When rutile TiO₂ with 1 In_Ti and 1 H_i per 16-f.u. cell (lowest in energy of the arrangements tried, relaxed to σij = 0, P1 space group, indexed on the ideal rutile cell with a ≤ b) is calculated with PBEsol on r2SCAN+rVV10 geometries (remark: not checked against measurements; the rutile cell can't hold a distortion that may lower it), the average a-axis dynamical effective charge of titanium is 5.95 e, the average Z*bb(Ti) is 6.04 e, the avg. Ti Born effective charge (BEC, cc component) is 7.35 e, the average a-axis dynamical effective charge of indium is 3.88 e, the average Z*bb(In) is 3.94 e and the avg. In Born effective charge (BEC, cc component) is 3.92 e.
When a CaTiO₃-based perovskite alloy with 1 La on the Ca sublattice and 1 Sc on the Ti sublattice per 8 formula units (single stress-free SQS cell, P1, axes apc ≤ bpc ≤ cpc) is calculated with PBEsol on r2SCAN+rVV10 geometries (remark: not checked against measurements), the average a-axis dynamical effective charge of titanium is 6.67 e, the average Z*bb(Ti) is 6.58 e, the avg. Ti Born effective charge (BEC, cc component) is 6.53 e, the average a-axis dynamical effective charge of scandium is 4.82 e, the average Z*bb(Sc) is 4.83 e and the avg. Sc Born effective charge (BEC, cc component) is 4.93 e.
When a BaTiO₃-based perovskite alloy with 1 La on the Ba sublattice and 1 N on the O sublattice per 8 formula units (most stable configuration found, fully relaxed, monoclinic Cm, pseudocubic a ≤ b ≤ c) is calculated with PBEsol on r2SCAN+rVV10 geometries (remark: not checked against measurements), the average a-axis dynamical effective charge of titanium is 6.47 e, the average Z*bb(Ti) is 6.47 e, the avg. Ti Born effective charge (BEC, cc component) is 6.07 e, the average a-axis dynamical effective charge of oxygen is -3.17 e, the average Z*bb(O) is -3.17 e and the avg. O Born effective charge (BEC, cc component) is -2.89 e.